Calculated properties

We ran r2SCAN on a silicon atom occupying a gallium lattice site adjacent to a silicon atom occupying a gallium lattice site in InGaZnO4 (IGZO) in P2/m (Ga and Zn ordered in rows, charge +2, atom: O with 1 Si at 1.66 Å, 1 Ga at 2.01 Å and 1 Zn at 2.12 Å, 1.7 Å from the defect) and found that its ground-state Bader charge of O is -1.49 e and its Δq_Bader(O) relative to the pristine bulk is -0.19 e.
We ran HSE06 on r²SCAN geometries on an O atom (bonded to 2 In and 2 Zn; 3.54 Å from the defect) at an O vacancy (charge 0; the missing O was bonded to 2 In and 2 Zn; nearest metals In at 1.8 Å, In at 2.2 Å, Zn at 2.4 Å, Zn at 3.0 Å and Zn at 3.4 Å) in amorphous multicomponent oxide with In, Ga and Zn cations in a mole ratio of 1:1:4 (remark: such values missed their lab check; a learned potential made the glass; it may ionize in a larger cell) and found that its C_Q(¹⁷O) is 2.45 MHz.
We ran harmonic free energies on RPBE//rev-vdW-DF2 on a layer of adsorbed I atoms on Mo/Si-terminated tetragonal MoSi2(110) (1.25 nm² surface supercell) (remark: not checked against measurements; rough, and ignores reactions) and found that its equilibrium coverage at 200 °C and 10 Pa I2 is 5.6 per nm², its equilibrium coverage at 300 °C and 10 Pa I2 is 5.6 per nm² and its equilibrium coverage at 400 °C and 10 Pa I2 is 5.6 per nm².
When the reaction O-H* + MoO2Cl2 → O-MoO2Cl* + HCl at a full inhibitor layer of butylphosphonic acid (bound by BuPO3H2 + OH* → PC4H10O3* + H2O; 3.3 per nm²), less one molecule per cell, on non-crystalline HfO2 with 6.7 surface OH groups per square nanometer (1.19 nm² surface unit cell) is calculated with rev-vdW-DF2//r²SCAN+rVV10 (remark: not checked against measurements; one patch of a glass that a learned potential made), the transition-state energy relative to the separated reactants is -0.01 eV, the reaction barrier from the adsorbed state is 0.82 eV, the ΔETS, inhibited minus uninhibited surface, each at its best site is 0.80 eV, the energy of the adsorbed products relative to the separated reactants is -0.30 eV and the net reaction energy with reactants and products at infinite separation is -0.29 eV.
When adsorbed cyclo-CH(CH3)CH2CH2CH2CH2 on the (111) surface of rhodium is calculated with rev-vdW-DF2, the zero-point energy change on adsorption (ΔZPE) is -0.08 eV, the Bader charge on the adsorbate (net) is 0.04 e, the ΔΦ upon adsorption (1 adsorbate per 1.01 nm²) is -0.72 eV and the upper end of the adsorbate's harmonic vibrational spectrum is 2993 1/cm.
We ran r²SCAN-D4//ωB97X-D3(BJ) on the gas-phase dissociation RuMeF2 → RuF2 + CH3 (remark: not checked against measurements) and found that its bond dissociation energy (BDE) at 0 K is 2.06 eV.
We ran CCSD(T)//ωB97X-D3(BJ) on the bimolecular gas-phase addition step H2 + MoOCl4 → MoH(OH)Cl4 (remark: not checked against measurements; its basis overbinds saddles with such heavy atoms, so the barrier is probably too low) and found that its enthalpy of the singlet transition state relative to the separated reactants at 298 K is 213.8 kJ mol⁻¹.
We ran B3LYP-D4/C-PCM on the first intermediate of Si-N bond cleavage by OH⁻ in the silicon nitride cluster model Si(OH)3-NHSi(OH)3 in aqueous solution (3 further explicit waters, etchant at 1 mol/L, associative path; at this point: adduct) and found that its Si–N distance to the leaving group is 1.754 Å.
We ran CCSD(T)//PBE0-D3(BJ) on the gas-phase reaction AlCl2(NEt2) → AlHCl2 + EtN=CHMe (remark: not checked against measurements; the saddle lies below the separated products) and found that its single-step barrier height in enthalpy at 298 K is 144.1 kJ mol⁻¹.
When Pt2Si3 in P63/mmc (cell and coordinates from the r²SCAN meta-GGA) is calculated with r²SCAN + spin-orbit coupling + Boltzmann transport with a constant mean free path (remark: not checked against measurements), the transverse ordinary magnetoresistance Δρ/ρ0 (three-axis mean, B × mean free path = 100 T·nm) is 1.8 %, the transverse ordinary magnetoresistance Δρ/ρ0 (three-axis mean, B × mean free path = 1000 T·nm) is 52 %, the longitudinal Lorentz-force magnetoresistance Δρ/ρ0 (three-axis mean, B × mean free path = 100 T nm) is 0.31 % and the longitudinal Lorentz-force magnetoresistance Δρ/ρ0 (three-axis mean, B × mean free path = 1000 T nm) is 7.3 %.
When SiI2_ads → SiI_ads + I_ads on silicon-terminated NbSi2(10-12) is calculated with r²SCAN+rVV10//rev-vdW-DF2 (remark: not checked against measurements; the surface itself rearranges; a pose with a barely broken bond is lower), the reaction energy with each species adsorbed separately is -0.89 eV.
When an added F atom (bonded to 1 Si at 1.58 Å; 0.6 Å into the amorphous SiO2 from the interface) at a Si dangling bond (backed by three C) with added F (charge +1; spin moment 1 μB; at the interface) in a stack of SiO2/4H-SiC(11-20) is calculated with HSE06 (remark: one small model of the interface; includes a wider rearrangement of the stack), the q_F (IAO, ground state) is -0.51 e.
When the reaction Ti(N(CH3)2)2* → Ti(N(CH3)2)* + N(CH3)2* on N/Ti-terminated TiN(100) is calculated with RPBE//rev-vdW-DF2 (remark: this method puts whole depositions too far uphill), the reaction energy with each species adsorbed separately is 1.49 eV.
When an oxygen atom occupying an arsenic lattice site adjacent to a gallium-site vacancy in zinc blende gallium(III) arsenide in F-43m (charge -1, spin 1/2, about Cs symmetry, nucleus: As with 4 Ga at 2.45 to 2.47 Å, 4.16 Å from the atom with the most spin, mean of 2 alike, the higher in isotropic coupling's size of 2 such) is calculated with DD-PBE0 on HSE06 geometries (remark: rough, as it's sensitive to the k-mesh), the arsenic-75 quadrupolar coupling constant CQ is -6.31 MHz.
When the band of the antisymmetric N-H stretch of weakly hydrogen-bonded NH2 bonded to Al (3 modes per cell) at the reacting site before the step N-H* + Hf(NEtMe)4 → N-Hf(NEtMe)3* + HNEtMe on saturated AlN(10-10) with one Al–NH2 bond per topmost Al and one N–H bond per topmost N (0.9 nm² supercell) is calculated with PBEsol, the average interatomic distance in the bonds that stretch is 1.024 Å.
When a C atom (in C2H6NSi; bonded to 3 H and N) of the adsorbed product of the step O-SiH(NMe2)2* → O-SiH(NMeCH2)* + HNMe2 (earlier: SiH(NMe2)3 binds at O-H and loses NMe2 as HNMe2) on (101) surface of α-cristobalite SiO2 with a single-silanol density of 4.9 nm⁻² (0.61 nm⁻² coverage) is calculated with r²SCAN ΔSCF on r²SCAN+rVV10 geometries (remark: not checked against measurements; the product may have lower forms), the C 1s core-level shift (CLS) referenced to C with 3 H and one N as bonded neighbors in the free tris(dimethylamino)silane (3DMAS) molecule is 0.29 eV, the initial-state shift ΔE_init(C 1s) relative to C bonded to 3 H and N in a free SiH(NMe2)3 molecule is 0.83 eV and the final-state (screening) part of the C 1s shift (relative to C bonded to 3 H and N in gaseous SiH(NMe2)3) is -0.54 eV.
When the reaction Al(C2H5)I2* → Al(C2H5)I* + I* on Al-terminated γ-TiAl(110) is calculated with r²SCAN+rVV10//rev-vdW-DF2 (remark: this method puts whole depositions too far uphill; the slab's lower magnetic state isn't used), the reaction energy with each species adsorbed separately is 0.00 eV.
We ran r2SCAN on an O atom (bonded to 1 Ga and 2 Zn; to 1 In, 1 Ga and 2 Zn without the defect; 3.62 Å from the defect) at an O vacancy (charge +2; the missing O was bonded to 2 In and 1 Ga; nearest metals In at 2.2 Å, Ga at 2.7 Å, Zn at 2.7 Å, In at 2.7 Å and Zn at 3.0 Å) in amorphous multicomponent oxide with In, Ga and Zn cations in a mole ratio of 2:1:1 (remark: not checked against measurements; a learned potential made the glass; without the cell's charged background, about 0.2 eV higher per unit of positive charge; with the core hole its sign may differ) and found that its ΔEB(O 1s, initial state) with respect to the pristine-film O average is -0.05 eV and its O 1s binding energy shift in the initial-state approximation, relative to the same atom without the defect is -0.01 eV.
We ran PBEsol on a single Cu adatom at an Ru-substituted A-type step of Cu(111), with every second edge atom replaced by Ru (remark: the added element's arrangement is assumed) and found that its total-energy difference, adatom at the base of the step minus adatom on the terrace is -0.959 eV.
When monoclinic (P21/c) HfO2 with Mg on 3.12% of the cation sites and compensating vacancies on 1.56% of the O sites (stress-free, one quasi-random Hf31MgO63 cell) is calculated with HSE06 on r²SCAN+rVV10 geometries (remark: not checked against measurements), the HOMO energy relative to the polar Pca2_1 phase, anion-aligned is 0.03 eV and the CBM relative to the polar Pca21 phase's CBM, anion-aligned is 0.26 eV.
When gaseous CF (name: carbon monofluoride) is calculated with r²SCAN-D4//ωB97X-D3(BJ) (remark: this method's mean absolute error is over its lab check's limit), the electron affinity (adiabatic) is 0.70 eV.
We ran rev-vdW-DF2 on the surface reaction SiI(CH3)3_ads → SiI(CH3)2_ads + CH3_ads over Mo(110) (remark: not checked against measurements) and found that its reaction energy with each species adsorbed separately is 0.68 eV.
When the aqueous cleavage of the Si-Si bond of SiH2(SiH3)-SiH3 (a cluster model of silicon) by HF with acetic acid (3 further explicit waters, etchant at 1 mol/L, its parts already together, associative path) is calculated with r²SCAN-D4/SMD//B3LYP-D4 (remark: this method missed its lab check), the free energy of the pre-reaction complex with respect to the isolated reactants at 25 °C is 33.1 kJ mol⁻¹, the free energy of the adduct intermediate relative to the isolated reactants at 25 °C is 83.1 kJ mol⁻¹, the TS2 free energy referenced to the infinitely separated reactants (Si–Si bond rupture and H transfer, 25 °C) is 102.1 kJ mol⁻¹ and the Gibbs free energy change from the separated reactants to the product complex at 25 °C is -37.8 kJ mol⁻¹.
We ran RPBE//rev-vdW-DF2 on TiCl/TiSi(210) (Si termination, lattice parameters b < c < a) (remark: the same calculation in rev-vdW-DF2 missed its lab check) and found that its formation energy relative to Ti(s), HCl(g) and H2(g) is -1.09 eV.
We ran PBEsol on wurtzite GaN with Mg on 16.7% of the cation sites and Ta on 8.33% of the cation sites (stress-free, one quasi-random Ga36Mg8Ta4N48 cell) (remark: the same calculation in r2SCAN+rVV10 missed its lab check) and found that its high-frequency dielectric constant perpendicular to the c axis is 5.99 and its ion-clamped dielectric constant parallel to c is 6.19.
We ran optB88-vdW//rev-vdW-DF2 on the reaction Cu(hfac)(vtms)* → Cu(CF3C(O)CC(CF3)O)(vtms)* + H* on Al-terminated θ-CuAl2(001) (hfac: hexafluoroacetylacetonate, vtms: vinyltrimethylsilane, SiC5H12) (remark: this method puts whole depositions too far uphill) and found that its reaction energy with each species adsorbed separately is 0.22 eV.
When vacancy-compensated Ca-doped zinc-blende AlN (18.8% of cation sites substituted, 6.25% of N sites vacant) (unstressed, disorder represented by a single Al39Ca9N45 quasirandom cell) is calculated with HSE06 on r²SCAN+rVV10 geometries (remark: this method missed its lab check), the calculated energy gap (counting any defect levels) is 2.21 eV.
We ran r2SCAN on a free-standing 0.42 nm thick (110) film of Al (aluminum) in Fm-3m (d = 3 ML, current parallel to [1-10], T = 300 K) (remark: not checked against measurements) and found that its ballistic conductance per unit width for a Fermi level shift of -0.2 eV is 8.36 G₀/nm, its ballistic conductance per unit width for a Fermi level shift of -0.1 eV is 8.77 G₀/nm, its ballistic conductance per unit width for a Fermi level shift of +0.1 eV is 9.22 G₀/nm and its ballistic conductance per unit width for a Fermi level shift of +0.2 eV is 9.27 G₀/nm.
We ran ωB97M(2)//PBE0-D3(BJ) on the gas-phase reaction Ti(NMe2)3(NiPr2) → Ti(NMe2)3 + NiPr2 (remark: not checked against measurements) and found that its bond strength as the dissociation enthalpy at T = 298 K is 341.5 kJ mol⁻¹.
We ran transition-state theory on r²SCAN+rVV10 on the reaction HfCl4 → HfCl3* + Cl* at a full inhibitor layer of benzaldehyde (bound by benzaldehyde → C7H5O* + ½ H2; 2.5 per nm²), less one molecule per cell, on bare Ru(0001) surface (supercell area 1.57 nm², p_gas = 10 Pa) (remark: not checked against measurements; an unconfirmed saddle; the inhibitors move aside, over an unknown barrier; with estimated vibrations) and found that its Arrhenius Ea of the reaction from the adsorbed state at 250 °C is 0.96 eV, its base-10 logarithm of the Arrhenius A factor for reaction from the adsorbed precursor state in s⁻¹ at 250 °C is 13.1, its log10 of the forward rate constant from the adsorbed state (s⁻¹) at 250 °C is 3.9 and its log10(r_fwd / s⁻¹) per site at 250 °C, reverse reaction neglected is 3.7.
We ran r²SCAN with HSE06 band edges on an antimony atom occupying a silicon lattice site in FeSi-type ruthenium monosilicide in P213 (remark: an unsure finite-size correction; a level near a band edge may be too shallow; spin-orbit coupling matters here, and is left out; may be too deep; only probably shallow; this method missed its lab check) and found that its transition level ε(+1/0) measured from the VBM is 0.64 eV and its transition level ε(+1/0) measured down from the CBM is 0.10 eV.
When one H2O molecule in FSG (SiOF) with 7 at.% F (modeled as Si36F8O68) (guest in the most stable position of one cell, its centre 2.54 Å from the nearest atom of the empty glass, nearest guest–host pair H–F at 2.00 Å) is calculated with r²SCAN+rVV10 (remark: not checked against measurements; the glass is a bond-switching model), the solution energy (relative to the free gas, negative if bound) is -0.56 eV and the E_sol(with ZPE) − E_sol(without ZPE) is 0.09 eV.